Simulation summary

## In:CdSe in the wurtzite (P6₃mc) structure at [In] = 4.9×10²⁰ cm⁻³, i.e. 2.78% of the Cd sites, neutral dopant repeated periodically, cell clamped at the dopant-free r2SCAN+rVV10 lattice, SO coupling ignored
r²SCAN results
remark: not checked against measurements
valence-band shift ΔEv relative to the undoped crystal, aligned at the host cores: -0.030 eV
valence-band-edge spectral weight after doping: 97 %
In share of the VB edge: 0.1 %
doping-induced conduction band edge shift (aligned at the host cores): -0.099 eV
unfolded weight at the conduction band edge Ec: 97 %
In contribution to the conduction band minimum: 5.5 %

## Zn-site-doped ZnSe (F-43m) with 6.9×10²⁰ Na atoms per cm³ (3.12% of that sublattice), periodic charge-neutral doping, pristine r2SCAN lattice constants, SOC not included
HSE06 on r2SCAN geometries results
remark: not checked against measurements
valence-band shift ΔEv relative to the undoped crystal, aligned at the host cores: 0.094 eV
valence-band-edge spectral weight after doping: 93 %
Na share of the VB edge: 0.1 %
doping-induced conduction band edge shift (aligned at the host cores): 0.104 eV
unfolded weight at the conduction band edge Ec: 96 %
Na contribution to the conduction band minimum: 0.2 %

## 4H-SiC (P63mc) with Ti on 6.25% of the C sites (3.0×10²¹ cm⁻³), periodic array of neutral dopants, site beside 4 Si (quasi-cubic), at the undoped r2SCAN lattice, site symmetry m, no spin-orbit coupling
LAK on r2SCAN geometries results
remark: not checked against measurements; the structure may be peculiar to so small a cell
valence-band shift ΔEv relative to the undoped crystal, aligned at the host cores: -0.265 eV
valence-band-edge spectral weight after doping: 73 %
Ti share of the VB edge: 2.4 %